Simulation summary

AlN (space group P63mc), wurtzite structure, under a constant hydrostatic tension of 2 GPa, in tension along [0001], other stresses relaxed, stress and strain counted from the hydrostatic state by r2SCAN → volume strain εV in tension at ε = 15% 12.3 %, volume strain εV in tension at ε = 16.2% 13.6 %, volume strain εV in tension at ε = 17.5% 15.0 %
germanium (space group Fd-3m), in tension along [111], other stresses relaxed by r2SCAN → volume strain εV in tension at ε = 15% 12.3 %, volume strain εV in tension at ε = 17.5% 14.4 %, volume strain εV in tension at ε = 20% 16.5 %, volume strain εV in tension at ε = 22.5% 19.5 %